crystal; space group; system; theory; remark; result
BN; F-43m; substitutional Mg on the B site, charge -1, atom: B with 4 N at 1.50 to 1.59 Å, 2.6 Å from the defect; r²SCAN ΔSCF; such values missed their lab check, which had only other elements; "B 1s XPS chemical shift relative to the defect-free host -0.73 eV; initial-state B 1s binding-energy shift with respect to the pristine crystal -0.75 eV; final-state term of the B 1s CLS (referenced to the defect-free bulk) 0.02 eV"
diamond cubic Si; Fd-3m; B on Si's site next to Bi on Si's site, charge 0, atom: B with 3 Si at 2.06 to 2.07 Å and 1 Bi at 2.40 Å, part of the defect; r²SCAN ΔSCF; "such values missed their lab check, which had only other elements; one k-point can split like atoms by about 0.3 eV"; "B 1s BE shift referenced to the boron-on-silicon defect with charge -1 0.67 eV; initial-state contribution to the B 1s core-level shift relative to substitutional B on the Si site in charge state -1 0.77 eV; core-hole screening contribution to the B 1s binding-energy shift with respect to substitutional B_Si with charge -1 -0.10 eV"